Task: estimate the DFT (r2SCAN) result for LaPtZnGa₂ (#44).
Answer: principal EFG component V_zz at the La site 10.2 ×10²¹ V/m², asymmetry parameter of the electric field gradient at La 0.17, magnitude of e²qQ/h at the La site 50.7 MHz, La NQR frequency ν_NQR (highest line) 10.8 MHz, principal EFG component V_zz at the Zn site 3.37 ×10²¹ V/m² and asymmetry parameter of the electric field gradient at Zn 0.24

Q: What does DFT (r2SCAN) give for W3MoFe8 (P3m1)?
A: The principal EFG component V_zz at the Mo site is -0.83 ×10²¹ V/m², the asymmetry parameter of the electric field gradient at Mo is 0.00, the magnitude of e²qQ/h at the Mo site is 0.439 MHz and the Mo NQR frequency ν_NQR (highest line) is 0.132 MHz.